Computed values

Task: estimate the DFT (r2SCAN) result for Pd2ZrGe (space group No. 63).
Answer: average Pd Bader charge -0.78 e, average Zr Bader charge 1.73 e and average Ge Bader charge -0.18 e

Q: What does DFT (r2SCAN) give for Ba7Au5 (space group No. 12)?
A: The number of electrons in occupied 5p states per Ba atom is 6.0, the normalized first moment of the occupied Ba 5p projected density of states about E_F is -14.44 eV, the number of electrons in occupied 5d states per Au atom is 9.9 and the normalized first moment of the occupied Au 5d projected density of states about E_F is -4.71 eV.

Task: estimate the DFT (r2SCAN) result for La2Ru3PtGe4 (space group No. 115).
Answer: bulk modulus 126 GPa

Q: What does DFT (r2SCAN) give for Ba4MnPa3O12 (space group No. 229)?
A: The J_s is 0.21 T and the spin polarization at E_F is 100 %.